Calculated properties

crystal & space group & system & functional & remark & result & measured \\
\hline
Gd2O3 & P6/mmm & - & r2SCAN+rVV10 & - & magnetic moment per atom 2.80 μB per atom & - \\
trigonal Na$_{3}$ClI$_{2}$ & #164 & (0001)-plane biaxial strain: +1.5% & SevenNet-0 (machine-learned potential) & - & strain energy per atom 1.168 meV atom⁻¹; average in-plane stress (tensile positive) 0.407 GPa & - \\
cubic perovskite caesium lead chloride & - & - & MACE-MPA-0 (machine-learned potential) & - & longitudinal sound velocity v$_{l}$ (polycrystalline) 2.979 km/s; v$_{t}$ (polycrystal) 1.591 km/s; Debye temperature (elastic) 157.3 K & longitudinal speed of sound 2.594 km/s (cubic perovskite, 323 K, isotropic Hill average from single-crystal constants, pulse ultrasonic elastic constants), transverse speed of sound 1.166 km/s (cubic perovskite, 323 K, isotropic Hill average from single-crystal constants, pulse ultrasonic elastic constants), Debye temperature 119 K (cubic perovskite, single crystal, 323 K, from elastic constants, isotropic Hill average from single-crystal elastic constants, ultrasonic pulse) \\
orthorhombic Ba$_{2}$YTaF$_{12}$ & #21 & - & DFT-PBEsol & doubtful: the differences between the cells may be largely numerical noise or rounding & hole effective mass (harmonic mean over directions) 5.896 m₀ & - \\